Task: estimate the LAK on r²SCAN geometries result for an H atom (neighbours Zn at 1.74 Å (which has 3 O), In at 1.91 Å (5 O); nearest O at 2.85 and 2.86 Å) at an O vacancy holding one H (charge 0; as H on metal; the missing O was bonded to 2 In and 2 Zn; nearest metals Zn at 1.9 Å, In at 2.0 Å, In at 2.5 Å, Zn at 2.8 Å and In at 3.5 Å) in InGaZnO4 (amorphous, quench rate = 270 K/ps) (remark: a learned potential made the glass; this form is never the stable one in HSE06).
Answer: atomic s spin population ρs in the PAW sphere 0.006 electrons